DD-PBE0 on HSE06 geometries predicts that the F<sub>O</sub>–Zn<sub>In</sub> pair in bixbyite In<sub>2</sub>O<sub>3</sub> in Ia-3 (defect charge +1, S = 1/2, In position (6 × O, d<sub>avg</sub> = 2.19 Å), ~C1 point symmetry) has a spin population summed over all F atoms of 0.00 electrons, a spin population summed over all In atoms of -0.02 electrons, a spin population summed over all O atoms of 1.01 electrons and a spin population summed over all Zn atoms of 0.02 electrons.

DFT-HSE06 predicts that the F<sub>O</sub>–F<sub>i</sub> pair in monoclinic ZrO<sub>2</sub> (defect charge +1, S = 1/2, O position (3 × Zr, d<sub>avg</sub> = 2.09 Å), ~C1 point symmetry) has a spin population summed over all F atoms of 0.13 electrons, a spin population summed over all O atoms of 0.91 electrons and a spin population summed over all Zr atoms of -0.03 electrons.

DFT-HSE06 predicts that the S<sub>O</sub>–F<sub>i</sub> pair in monoclinic HfO<sub>2</sub> in P2<sub>1</sub>/c (defect charge 0, S = 1/2, O position (3 × Hf, d<sub>avg</sub> = 2.08 Å), ~C1 point symmetry) (remark: this charge is never the stable one) has a spin population summed over all F atoms of 0.02 electrons, a spin population summed over all Hf atoms of 0.04 electrons, a spin population summed over all O atoms of 0.43 electrons and a spin population summed over all S atoms of 0.52 electrons.

PBEsol on HSE06 geometries predicts that the F<sub>O</sub>–N<sub>O</sub> pair in ordered Hf<sub>0.5</sub>Zr<sub>0.5</sub>O<sub>2</sub> in Pc (polar orthorhombic phase, Hf, Zr alternating by (001) plane, charge +1, spin 1/2, O site (1 Hf, 2 Zr, mean 2.11 Å) plus O site (2 Hf, 1 Zr, mean 2.11 Å), approx. C1 symmetry) (remark: this charge is never the stable one) has a spin population summed over all F atoms of 0.00 electrons, a spin population summed over all Hf atoms of 0.00 electrons, a spin population summed over all N atoms of 0.76 electrons, a spin population summed over all O atoms of 0.25 electrons and a spin population summed over all Zr atoms of 0.00 electrons.